| Crystal | Symmetry | Case | Method | Remark | Electron affinity [eV] |
|---|---|---|---|---|---|
| lanthanum iron aluminum oxide La2FeAlO6 | I4/m, tetragonal | (100) surface plane, 5.4 Å thin film | DFT-HSE06 | not the ground state | 2.6 |
| rubidium silver mercury selenide RbAgHgSe2 | C2/m, monoclinic | (010) surface plane, 8.8 Å thin film | DFT-r2SCAN | - | 2.8 |